Computed values

α-cristobalite SiO2(101) surface with 4.9 single silanol groups per nm², band of the Si-O stretch of OH bonded to Si (mixed with the motion of the slab's own bonds; one mode per cell) at the reacting site after the step O-Hf(OMe)3* + H2S → O-Hf(OMe)2(SH)* + MeOH (earlier: Hf(OMe)4 monomer binds at O-H and loses OMe as MeOH), cell covering 1.6 square nanometres / DFT-PBEsol (remark: not checked against measurements; the product may have lower forms; rough, from few k-points) / infrared band strength per cell, summed over the two in-plane axes 22 km/mol